First-principles data

## Sr<sub>2</sub>Pd [I4/mmm, #139]
LDA results
remark: doubtful
DOS near E<sub>F</sub> (about ±0.2 eV): 0.600 states/eV per atom
average Fermi velocity: 3.676 10⁵ m/s

## MgGaAl [I4mm, #107]
SCAN results
DOS near E<sub>F</sub> (about ±0.2 eV): 0.362 states/eV per atom
average Fermi velocity: 12.39 10⁵ m/s

## ZnSbI [Cmcm, #63]
LDA results
m<sub>e</sub>*: 0.13 m_0

## Hf2WPd [P4/mmm]
PET-OMat-S (machine-learned potential) results
shear modulus (VRH average): 50.36 GPa
isotropic Young's modulus in the Voigt–Reuss–Hill (VRH) scheme: 136.3 GPa
C<sub>11</sub>: 206.4 GPa
C<sub>12</sub>: 145.8 GPa
C<sub>13</sub>: 122.3 GPa
C<sub>33</sub>: 202.4 GPa

## Mg3CdTeS3 [R3m], +1% uniaxial strain along [11-20], other dimensions held
r²SCAN results
remark: without LO-TO splitting
highest-frequency Γ mode without LO–TO splitting: 315 cm-1

## Ti<sub>3</sub>WPd<sub>2</sub> [Cmmm, #65], at a pressure of 1.5 GPa
PBEsol results
DOS near E<sub>F</sub> (about ±0.2 eV): 0.933 states/eV per atom

## TiVCo<sub>2</sub>As<sub>2</sub> [P-4m2, #115]
r²SCAN results
atomic volume: 14.2 A^3/atom

## SrGeO<sub>2</sub> [Pmmn, #59]
LC-ωPBE results
calculated bandgap energy: 7.92 eV